Simulation summary

CdTe (cadmium telluride) in F-43m, No. 216, uniaxial deformation normal to the (111) planes, Poisson effect suppressed by r²SCAN => P-wave modulus M at small strain 67 GPa